First-principles data

Compound; Space group; Case; Functional; Remark; Result; expt.
IrRh2Al3; Cmmm; neutral antisite Rh on the Al sublattice (Rh_{Al}) (next to 2 Ir and 6 Rh), 24 atoms per supercell, pure elements as reference; r2SCAN meta-GGA; doubtful: it includes the strain energy of another functional's geometry; formation energy 3.16 eV; -
ordered W0.5Mo0.5O3; Pm; neutral missing O atom (V_{O}) (site 6 of 6), 32 atoms/cell; DFT-LDA; doubtful; "net spin moment of the cell 0.222 μB; largest spin moment on one atom 0.041 μB"; -
BaSeS3; P21/m; (001) surface, 13.6 Å film; DFT (PBEsol); -; "mean distance to the nearest neighbour 2.403 Å; distance between the film's outermost nuclei 11.81 Å; shortest distance between two atoms 2.178 Å"; -
Ga2InP3; P3m1; Ga-site Ge (Ge_{Ga}) (site 1 of 2), 1 out of 8; r2SCAN meta-GGA; -; "lattice constant a 3.990 Å; lattice constant c 9.682 Å; mean distance from the doped site to its 4 nearest neighbours 2.431 Å; change in volume per atom 1.171 %"; -
LuNaSSe; I41md; (110) surface plane, film 11.9 angstroms in thickness; vdW-DF-cx; doubtful: it includes the strain energy of another functional's geometry; surface energy 0.83 J/m2; -
YInB2N4; Cm; (010) surface, 5.8 Å film; HSE06@PBE; -; electron affinity 3.27 eV; -
TiNbN2; P-6m2; (11-20) surface plane, film 4.4 angstroms in thickness; r2SCAN meta-GGA; -; work function 3.78 eV; -
Hf2N2S; P63/mmc; (11-20) surface, 7.2 Å film; DFT (PBE); -; electron affinity 4.42 eV; -
MnTe2; Pa-3; Bi substituting for Te, 12.5% Bi; DFT (PBE); -; "density of states within about 0.4 eV of the Fermi level 0.662 states/eV per atom; spin polarisation near the Fermi level -18.62 %; net spin moment of the cell 13.45 μB; largest spin moment on one atom 3.587 μB"; -
fcc gold; -; neutral lattice vacancy (V_{Au}), 27 atoms/cell; DFT (PBEsol); -; "mean outward shift of the defect site's first shell of neighbours -0.050 Å; largest shift of a host atom 0.050 Å"; -
rock-salt NbC; Fm-3m; neutral Nb vacancy, 54-atom cell, C-rich; SevenNet-l3i5 (machine-learned potential); -; formation energy 3.43 eV; -
NbW; Pm-3m; -; DFT (PBEsol); -; "density of states within about 0.4 eV of the Fermi level 0.684 states/eV per atom; Drude plasma energy (mean over directions) 8.119 eV; resistivity times mean free path, ρλ (mean over directions) 6.824 10⁻¹⁶ Ω m²"; -
ordered AlP0.25As0.75; Amm2; As-site Sb (Sb_{As}) (site 2 of 2), 1 out of 12; vdW-DF2; -; "calculated widest gap near the Fermi level 1.523 eV; calculated gap between filled and empty levels 1.523 eV"; -
BaBiO2Cl; Cmcm; -; MACE-MPA-0 (machine-learned potential); -; volume 23.5 Å³/atom; -
In2AlP2As; P3m1; As-site Te (Te_{As}), 1 out of 4; DFT (PBEsol); doubtful; substitution energy 0.72 eV; -
PtZnGa2Al2; R3m; -; DFT (PBEsol); -; density of states within about 0.2 eV of the Fermi level 0.325 states/eV per atom; -
Ta2NbN3; P3; Ta-site Sb (Sb_{Ta}) (site 4 of 4), dopant: Sb, 25%; r2SCAN meta-GGA; -; density of states within about 0.4 eV of the Fermi level 0.290 states/eV per atom; -
ZnSnBr6; -; freestanding sheet; HSEsol; -; electron affinity 5.06 eV; -
TiS (titanium monosulfide); P-6m2; (11-20) surface plane, film 11.3 angstroms in thickness; DFT (PBEsol); -; density of states within about 0.2 eV of the Fermi level 0.828 states/eV per atom; -
V3C2F; P-4m2; vanadium-site Sn (Sn_{V}) (4-fold site), dopant: Sn, 16.7%; DFT-LDA; -; "density of states within about 0.4 eV of the Fermi level 0.794 states/eV per atom; spin polarisation near the Fermi level 21.14 %; net spin moment of the cell 2.664 μB; largest spin moment on one atom 0.941 μB"; -
ordered AlP0.75As0.25; P-4m2; P-site Se (Se_{P}) (site 2 of 2), doped at 1 in 12, biaxially strained by +1.5% in the (001) plane; DFT (PBE); -; "lattice constant a 3.993 Å; lattice constant c 10.95 Å; mean distance from the doped site to its 4 nearest neighbours 2.563 Å; change in volume per atom -0.202 %"; -
Ni2CuAg3; Amm2; -; MACE-MPA-0 (machine-learned potential); -; formation energy 0.19 eV/atom; -
fcc copper; -; (001) surface plane, film 10.7 angstroms in thickness; DFT (PBE); doubtful: it includes the strain energy of another functional's geometry; surface energy 1.45 J/m2; Cu (Fm-3m): mean surface energy = 1.67 J/m² (near melting point)
ZrGa2; Cmmm; (010) surface plane, film 19.5 angstroms in thickness; vdW-DF-C09; doubtful: it includes the strain energy of another functional's geometry; surface energy 1.57 J/m2; -